{"formula": "isolated Mo atom adsorbed on 1L-WS2 at +1.5% biaxial strain", "xc": "r²SCAN+rVV10", "remark": "functionals disagree on its spin", "distance to the nearest S atom (at the easiest hop's saddle) [Å]": 2.68, "height above the clean surface's outermost atom (at the easiest hop's saddle) [Å]": 2.15, "Bader charge (at the easiest hop's saddle) [e]": 0.41, "magnitude of its Hirshfeld spin moment (at the easiest hop's saddle) [μB]": 5.07}